Simulation summary

At the B3LYP-D4/C-PCM with 12 explicit outer waters level, the [Zr(C4H4O5)(OH)2(H2O)2] species in an aqueous medium (pentagonal bipyramidal, singlet, ligand bound by 1 alcohol OH and 2 carboxyl O, protonated at coordinated alcohol O; ligand, in any protonation state: L-malate) shows a d_av(Zr–O_carboxyl) of 2.194 angstrom, a mean Zr–OH bond length (ligand alcohol OH) of 2.277 angstrom, an average Zr–OH bond length of 2.024 angstrom, a mean Zr–O(H2O) bond length of 2.298 angstrom, a H-bond count with outer waters (solute as donor) of 6 and a hydrogen-bond number N_HB (donor: outer waters, acceptor: solute) of 6.